[HSE06 with spin–orbit coupling] Zn₄CdS₅ (space group #156), holes: maximum S²σ/τ at room temperature = 3.2 ×10¹⁰ W/(m K² s), maximum S²σ/τ at 600 K = 7.2 ×10¹⁰ W/(m K² s), maximum S²σ/τ at 900 K = 16 ×10¹⁰ W/(m K² s)
[HSE06 with spin–orbit coupling] LuBiO3 (space group R3c), holes: maximum S²σ/τ at room temperature = 21 ×10¹⁰ W/(m K² s), maximum S²σ/τ at 600 K = 32 ×10¹⁰ W/(m K² s), maximum S²σ/τ at 900 K = 32 ×10¹⁰ W/(m K² s)
[HSE06 with spin–orbit coupling] Zn₄B₆O₁₂Se (space group #217), holes: maximum S²σ/τ at room temperature = 16 ×10¹⁰ W/(m K² s), maximum S²σ/τ at 600 K = 21 ×10¹⁰ W/(m K² s), maximum S²σ/τ at 900 K = 20 ×10¹⁰ W/(m K² s)
[HSE06 with spin–orbit coupling] HfTe5 (space group Cmcm), electrons: maximum S²σ/τ at room temperature = 88 ×10¹⁰ W/(m K² s), maximum S²σ/τ at 600 K = 170 ×10¹⁰ W/(m K² s)